Computed values

formula  symmetry  case  method  result
KZnAs  P4/nmm  -  r²SCAN  elastic shear modulus 19 GPa; tensile modulus 48 GPa
Ba7BiRu16O48 (barium bismuth ruthenium oxide)  P31m  -  r²SCAN  formation energy per atom -1.6 eV atom⁻¹
Mg2Ni3Si  R-3m  (02-21) surface, no spin  r2SCAN+rVV10  surface energy σ 2.1 J/m²
Cu2HgSnTeS3  Cm  -  HSE  calculated direct gap Eg^dir 0.63 eV; crystal density 5.89 g/cm³; energy above the lowest-energy combination of other phases 50 meV per atom
Na2MnGeO4  Pc  start: HSE06  spin-polarised G0W0@HSE06  separation between the conduction band edge and the lowest unoccupied d level in G₀W₀ starting from HSE06 3.29 eV
ZnMnSi2O6  C2/c  -  r2SCAN+U  elastic shear modulus 55 GPa; tensile modulus 140 GPa
α-cristobalite GeO2  P4_12_12  -  r²SCAN  magnetic moment 0.0 μB/atom
intermetallic Mg2PdAg(110) surface  P4/mmm  -  r²SCAN  work function φ 4.0 eV